Computed values

Calculations on a neutral Bi atom on As's site in unpassivated clean AlAs(110) surface (1.36 nm² slab cell) with r2SCAN+rVV10 yield a top-layer Bi Bader charge of -1.38 e, a Bader charge of the Bi atom in the second atomic layer of -1.77 e, a Bi Bader charge, third atomic layer of -1.79 e, a Bader charge of Bi in layer 4 of -1.80 e and a Bader charge of Bi in the fifth subsurface layer of -1.82 e.